First-principles data

Cd(OH)₄²⁻ (aq), tetrahedrally coordinated, S = 0 state by ωB97M-V/SMD//B3LYP-D4 with no outer waters (remark: a structure keeps a stray imaginary mode) => lowest Cd–OH WBI 0.18, Cd–OH Wiberg bond order (highest value) 0.19